## tetragonal Hf2NiRh [P4/mmm]
r2SCAN-L results
formation energy per atom: -0.6 eV/atom

## trigonal ordered WVS0.5Se3.5 [P3m1]
r2SCAN+D3(BJ) results
computed band-gap energy: 0.0 eV

## tetragonal V5Ru4Ir [P4/mmm]
PBEsol results
computed band-gap energy: 0.0 eV

## Ga3Al5PAs7 [Pm], +1.6% uniaxial strain along [001]
HSE06 results
computed lowest direct band-gap energy E_dir: 1.875 eV
elastic strain energy: 2.326 meV/atom
uniaxial stress (tension positive): 2.127 GPa

## tetragonal KLaZrSnO6 [I-4], (110) biaxial strain, ε = -1%
PBEsol results
volume per atom: 13 Å³/atom

## SnGeS3, 2D form
r2SCAN results
electron affinity (EA): 3.6 eV

## monoclinic Y2TiMoCSi2 [Cm], 33% unlike-species pairs, Cm ordering
r2SCAN results
density of states N(E) averaged over approximately E_F ± 0.4 eV: 0.452 states/eV per atom
spin polarization ratio near the Fermi energy: -3.55 %
largest local spin magnetic moment μ_spin: 0.632 μ_B
E − E(Cm order, 100% unlike pairs): 0.399 meV/atom

## BaWSe3 [Pm-3m]
PET-OMat-S (machine-learned potential) results
volume per atom: 26 Å³/atom